r2SCAN on r2SCAN+rVV10 geometries predicts that a surface Cu atom (bonded to 9 Cu, and to C of the adsorbate; 0.1 Å above the adsorbate-free surface's top heavy atom; one of 3 alike) beside intact adsorbed CF on Cu(111) (clean surface) (adsorption density 1.14 nm⁻²) has a ground-state partial charge on Cu from Bader analysis of 0.12 e and a Bader charge on core-ionised Cu, counting the hole's positive charge of 0.57 e.